Calculated properties

[EAM (force field)] TaTi2Mo5 (I4/mmm): bulk modulus = 209 GPa
[GGA-PBEsol] La2Zn2AlGa (Cm): bulk modulus = 61 GPa